HSE run on Ag2HgI4 (space group I-42m) finished: formation energy = -0.50 eV per atom
MACE-MPA-0 (machine-learned potential) run on B2 CoAl (space group Pm-3m), +3% biaxial strain in the (111) plane finished: energy relative to the unstrained cell = 25.16 meV/atom, mean in-plane stress, positive in tension = 10.90 GPa
LDA run on Pb2Fe2OS2F2 (space group I4/mmm) finished: magnetic moment = 0.80 μB per atom
SevenNet-0 (machine-learned potential) run on cesium potassium lead fluoride CsKPbF6 (space group P3m1), under biaxial strain of -2% in the (0001) plane finished: energy relative to the unstrained cell = 1.845 meV/atom, mean in-plane stress, positive in tension = -0.693 GPa
HSE run on Cs2RuO2Cl4 (space group I4/mmm) finished: calculated band gap = 3.06 eV
HSE run on M'-LuTaO4, under biaxial strain of -2.4% in the (100) plane finished: calculated smallest direct gap = 5.943 eV
TASK run on chromium silver sulfide CrAg3S4 (space group P-43m), fixed CrAg3Se4 cell finished: density of states within about 0.2 eV of the Fermi level = 0.571 states/eV per atom, spin polarisation near the Fermi level = 61.22 %, largest spin moment on one atom = 2.318 μB
GGA-PBEsol run on magnesium lead titanium oxide MgPbTi2O6 (space group Pmm2) finished: lowest optical phonon at the zone centre (negative if imaginary) = 73.15 cm⁻¹, mean electronic relative permittivity = 5.352, long-wavelength refractive index (mean over directions) = 2.313
PET-OMAD-S (machine-learned potential) run on Rh-Pd-Cu-Al compound RhPdCuAl (space group F-43m), biaxially strained by +3% in the (111) plane, cell otherwise fixed finished: energy relative to the unstrained cell = 28.46 meV/atom, mean in-plane stress, positive in tension = 10.81 GPa
MACE-MPA-0 (machine-learned potential) run on Ni3Ga (space group Pm-3m) finished: lowest optical phonon at the zone centre (negative if imaginary) = 158.1 cm⁻¹
r²SCAN run on sodium copper zirconium telluride Na2Cu2ZrTe4 (space group C2/m) finished: lowest optical phonon at the zone centre (negative if imaginary) = 27.99 cm⁻¹
WC run on gold copper indium telluride AuCuIn2Te4 (space group I-42m) (remark: without LO-TO splitting) finished: highest zone-center phonon = 177 cm⁻¹